1. TlMnVCl6 in C2: hybrid DFT (HSE06) computed smallest valence-to-conduction band separation at the same k-point 2.31 eV, computed fundamental gap including spin–orbit effects 2.23 eV
2. Pt₄Ir in #87: DFT (r2SCAN) average volume per atom 15.1 A^3/atom
3. Y2AgGe2 in C2/m: DFT (r2SCAN) intraband plasma frequency 2.55 eV, Fermi velocity vF (rms) 3.48 ×10⁵ m/s, product of electrical resistivity ρ and carrier mean free path λ 31.1 ×10⁻¹⁶ Ω m², smallest principal plasma frequency 2.17 eV, highest plasma frequency ωp in any direction 3.02 eV, electrical resistivity times electron mean free path (ρ·λ) for transport along the best axis 24.6 ×10⁻¹⁶ Ω m²
4. PmTeCl in #129: r2SCAN+rVV10 (remark: 4f levels left out) energy above the convex hull 0.0 meV/atom, crystallographic density Dx 6.41 g/cm³, formation energy with SOC -2.195 eV atom⁻¹
5. Co₂K₂F₇ in #40: r2SCAN+U first-neighbor distance r(Co–F) 1.84 Å, first-neighbor distance r(K–F) 2.56 Å
6. Sc2Zr2Co2In5 in P2/m: DFT (r2SCAN) ρλ along the worst axis 32.8 ×10⁻¹⁶ Ω m²
7. LiSrTa2O6F in Imma: DFT (r2SCAN) b-axis hole effective mass 2.1 m_e, mh* along c 3.2 m_e, hole effective mass along a 4.5 m_e
8. V₂NpKO₈ in #12: r2SCAN shifted to the HSE06 gap absorption threshold for vertical transitions at α = 1 μm⁻¹ 3.18 eV, computed E_onset − Eg 0.37 eV, absorption threshold for vertical transitions at α = 10 μm⁻¹ 3.54 eV, α at 589 nm (direct transitions only) 0.00 per μm, η_max of an ideal 0.5 μm thick solar cell (direct transitions only) 3.4 %
9. Pu₃Cs₃SbSe₈ in #166: r2SCAN+rVV10 site-resolved magnetic moment (Pu) 4.62 μ_B
10. MoZrSr₂O₆ in #14: r2SCAN+U shifted to the HSE06 gap real part of the refractive index at 589 nm with the electric field 45° off the a axis 1.85, n(589 nm) nearly ⊥ ab 1.98, refractive index at 589 nm for light polarized at 45° to b 2.31
11. berlinite-type BPO₄: GW (G0W0@r2SCAN) computed band gap Eg 11.04 eV
12. CaScGaS4 in Imma: DFT (r2SCAN) splitting of the top two valence bands 0.08 eV